Simulation summary

DFT (LDA) predicts that GaAlAsSb (#25) has a V/N of 25.1 Å³ per atom.